## ZrSiC2 in Pmc2_1, (010) surface plane, slab thickness = 12.5 Å
GGA-PBEsol results
remark: doubtful: it includes the strain energy of another functional's geometry
surface energy: 2.10 J/m2

## chalcopyrite silver aluminium selenide in I-42d, (110) surface plane, slab thickness = 10.4 Å
LDA results
remark: doubtful: it includes the strain energy of another functional's geometry
surface energy: 0.48 J/m2

## Ni3Sn2 in Pnma, (100) surface, 14.1 Å film
MACE-MPA-0 (machine-learned potential) results
surface energy: 1.31 J/m2

## TiAl in P-6m2, (11-20) surface, 7.2 Å film
PET-OMAD-S (machine-learned potential) results
surface energy: 1.70 J/m2

## Si3C in R3m, (11-20) surface, 4.9 Å film
LDA results
remark: doubtful: it includes the strain energy of another functional's geometry
surface energy: 1.28 J/m2

## MgZnSSe in P3m1, (11-20) surface plane, slab thickness = 8.1 Å
r²SCAN results
surface energy: 0.41 J/m2

## zuktamrurite (iron diphosphide), (010) surface plane, slab thickness = 16.9 Å
PW91 results
remark: doubtful: it includes the strain energy of another functional's geometry
surface energy: 1.69 J/m2

## corundum-type indium(III) oxide, (0001) surface plane, slab thickness = 9.7 Å
PBE+D3(BJ) results
remark: doubtful: it includes the strain energy of another functional's geometry
surface energy: 1.40 J/m2

## TiMo in Cmmm, (010) surface plane, slab thickness = 4.6 Å
EAM (force field) results
surface energy: 1.76 J/m2

## ZnInAlO4 in R3m, (11-20) surface plane, slab thickness = 4.9 Å
GGA-PBE results
surface energy: 1.12 J/m2

## In2GaP2As in Imm2, (010) surface plane, slab thickness = 18.3 Å
LDA results
surface energy: 0.81 J/m2

## LiAg2 in P-3m1, (0001) surface plane, slab thickness = 6.9 Å
GGA-PBEsol results
surface energy: 0.96 J/m2